Q: What does PET-OMat-S (machine-learned potential) give for Ba2TiSnO6 in Fm-3m (+1.6% biaxial strain in the (001) plane)?
A: The energy relative to the unstrained cell is 5.756 meV/atom and the mean in-plane stress, positive in tension is 4.061 GPa.

Task: estimate the PBE+U result for V3Sn2O9 in Cc.
Answer: net magnetic moment 0.07 μB/atom

Q: What does AM05 give for orthorhombic TiMo in Cmmm (+0.5% biaxial strain in the (001) plane)?
A: The density of states within about 0.2 eV of the Fermi level is 1.161 states/eV per atom, the mean Fermi velocity is 4.560 10⁵ m/s, the energy relative to the unstrained cell is 0.209 meV/atom and the mean in-plane stress, positive in tension is 1.234 GPa.

Task: estimate the DFT-PBEsol result for periclase (MgO) (+4.5% biaxial strain in the (111) plane, other dimensions held).
Answer: computed band gap 3.62 eV
Experiment gives unstrained MgO (Fm-3m) a band gap of 7.6 eV.